| compound | space group | case | method | result |
|---|---|---|---|---|
| Mg2YNi2 | I4/mmm | - | r2SCAN+SOC | computed band gap 0.00 eV |
| VMoSe$_4$ | P$\bar{6}$m2, no. 187 | - | LDA | net magnetic moment 0.06 μB/atom |
| K3ZnF6 | P-1 | -1.5% biaxial strain in the (001) plane | PET-MAD-S 1.6 (machine-learned potential) | energy relative to the unstrained cell 0.912 meV/atom; mean in-plane stress, positive in tension -0.539 GPa |
| Co$_2$LaB$_2$ | Fddd, no. 70 | - | SevenNet-l3i5 (machine-learned potential) | formation energy -0.51 eV/atom |
| BiMgO$_3$ | R$\bar{3}$, no. 148 | - | r2SCAN+D4 | lowest optical phonon at the zone centre (negative if imaginary) 96.33 cm⁻¹; mean electronic relative permittivity 5.951; long-wavelength refractive index (mean over directions) 2.439 |
| Pb$_2$MgI$_6$ | C2/m, no. 12 | ε_[010] = -1.5%, uniaxial | r2SCAN+D3(BJ) | longest distance from Mg to its first shell of neighbours 2.979 Å; mean transverse strain 0.395 % |
| Mg$_3$HgS$_2$Te$_2$ | P3m1, no. 156 | - | MACE-MPA-0 (machine-learned potential) | formation energy -0.88 eV/atom |
| TaNaN$_2$ | R$\bar{3}$m, no. 166 | at a pressure of 10 GPa | r2SCAN | computed band gap 1.51 eV |